r²SCAN+rVV10 run on AcPt4Bi in #216 finished: magnetization M = 0.0 μB per atom
r²SCAN+D4 run on AgI in P63/mmc finished: magnetization M = 0.0 μB per atom
r²SCAN+rVV10 run on HgScAsI2 in #156 finished: cell volume per atom = 32 A^3/atom
DFT-PBEsol run on LiCuGa in #194, wavelength: 250, thickness: 10 finished: yellowness (b*) = 9, C*_ab = 13, flat-surface solar absorptance = 22 %, light transmittance τ_v of a layer of thickness 10 nm under daylight illumination = 38 %, spectral width of the hyperbolic region = 0.00 eV, reflectance contrast between polarisations at 250 nm = 6 points